Computed values

GGA-PBEsol run on Zn2Sn2SiGeO10 (C2) finished: formation energy referenced to the C2/c phases of ZnSnGeO5 and ZnSnSiO5 = 3.193 meV atom⁻¹
r²SCAN run on YS2 (No. 2) finished: Hill shear modulus = 32.94 GPa, Young's modulus (Voigt–Reuss–Hill average) = 86.34 GPa, ν (Hill average) = 0.311, longitudinal sound speed in the polycrystalline material = 5.704 km/s, transverse acoustic velocity v_T in polycrystalline form = 2.989 km/s, Debye temperature derived from elastic moduli = 350.1 K
MACE-MPA-0 (machine-learned potential) run on TaW3 (010) surface (No. 71), film thickness 4.5 Å finished: surface energy = 3.06 J m⁻²
GGA-PBEsol run on Pd9CuIn2 (No. 123), neutral vacant palladium site (site 4 of 4), 24-atom supercell, elemental reference states finished: E_f = 1.22 eV
r2SCAN+D3(BJ) run on CuAsSe2 (No. 62), manganese-on-copper substitution, 6.25% Mn-doped (remark: doubtful: the moment doesn't fit the electron count, so bands are partly filled on this k-mesh) finished: calculated energy gap between occupied and unoccupied states = 0.000 eV
HSE12+SOC run on RbAlS2 (Ama2), (110) surface, 5.2 Å film finished: valence band maximum below the vacuum level = 6.00 eV
MACE-MPA-0 (machine-learned potential) run on CaCrO3 (Pnma), (001) surface, 5.2 Å film (remark: not the ground state) finished: surface energy = 0.79 J m⁻²
GGA-PBEsol run on Rb3CrH6 (No. 225) finished: largest local magnetic moment (spin contribution) = 2.234 μB